MnAu6Ag2 (C2/m); DFT-LDA; D(E) averaged from about 0.2 eV below to about 0.2 eV above EF: 0.324 states/eV per atom; spin polarization P close to the Fermi level: -8.78 %; maximum site-projected spin moment: 3.889 Bohr magnetons
WRuCu (I4mm); vdW-DF-C09; D(E) averaged from about 0.2 eV below to about 0.2 eV above EF: 0.936 states/eV per atom; average electron speed at the Fermi level: 2.186 10⁵ m/s
Mg3YLu2Co2Au (Amm2), on the lattice of Mg3YLu2Ir2Au; vdW-DF-C09; D(E) averaged from about 0.2 eV below to about 0.2 eV above EF: 0.803 states/eV per atom
Ti3NbRu3Co (Amm2); r2SCAN meta-GGA; D(E) averaged from about 0.2 eV below to about 0.2 eV above EF: 0.423 states/eV per atom; spin polarization P close to the Fermi level: 32.08 %; maximum site-projected spin moment: 1.615 Bohr magnetons
TiIn2AlO6 (R3); r2SCAN meta-GGA; D(E) averaged from about 0.2 eV below to about 0.2 eV above EF: 0.435 states/eV per atom; spin polarization P close to the Fermi level: 94.40 %; maximum site-projected spin moment: 0.783 Bohr magnetons
Hf2Ga3 (Cmcm), +1.5% uniaxial strain along [010]; DFT (PBEsol); D(E) averaged from about 0.2 eV below to about 0.2 eV above EF: 0.332 states/eV per atom; longitudinal stress in uniaxial tension (+) or compression (−): 2.611 GPa
Ni5Co2Sn (I4/mmm), at 5 GPa; r2SCAN meta-GGA; D(E) averaged from about 0.2 eV below to about 0.2 eV above EF: 0.766 states/eV per atom; spin polarization P close to the Fermi level: -54.93 %; maximum site-projected spin moment: 2.011 Bohr magnetons
InTe (Fm-3m), +2.4% uniaxial strain along [111]; DFT-LDA; D(E) averaged from about 0.2 eV below to about 0.2 eV above EF: 0.449 states/eV per atom; average electron speed at the Fermi level: 10.30 10⁵ m/s; energy difference ΔE with respect to the unstrained lattice: 2.150 meV/atom; longitudinal stress in uniaxial tension (+) or compression (−): 1.081 GPa